Simulation summary

Li4UO5 (lithium uranium oxide) (space group No. 87) was studied in HSE06 hybrid DFT, where its computed E_g^dir equals 4.10 eV.